First-principles data

With DFT-r2SCAN, we obtain for Y3Hg2In (P4/mmm, No. 123) a calculated electronic band gap of 0.0 eV. Calculations on Ca2AuO2Cl (R-3m) with HSE06+BSE yield a ground-state direct-exciton binding energy of 0.910 eV, an excitation energy of the lowest-lying bright excitonic state of 3.318 eV and a refractive index n at 589 nm with electron-hole interaction of 2.171. Calculations on PbTi2SnO6 (Amm2, No. 38) with DFT-PBEsol (remark: without LO-TO splitting) yield an ω_max(Γ) of 813 1/cm. With MACE-MPA-0 (machine-learned potential), we obtain for ordered K0.25Rb0.75AgSe (I4mm, No. 107) (remark: without LO-TO splitting) an ω_max(Γ) of 125 1/cm.